First-principles data

With PBEsol on rescaled r²SCAN geometries, we obtain for a free-standing 0.24 nm thick (111) film of cubic scandium trialuminide (Al3Sc) (space group Pm-3m, #221) (1 atom thick, at 300 K, current in the [1-21] direction) (remark: not checked against measurements) a Sharvin conductance per width G_Sh/W at a Fermi-level offset of -0.2 eV of 3.62 G₀/nm, a Sharvin conductance per width G_Sh/W at a Fermi-level offset of -0.1 eV of 3.11 G₀/nm, a Sharvin conductance per width G_Sh/W at a Fermi-level offset of +0.1 eV of 1.69 G₀/nm and a Sharvin conductance per width G_Sh/W at a Fermi-level offset of +0.2 eV of 1.71 G₀/nm.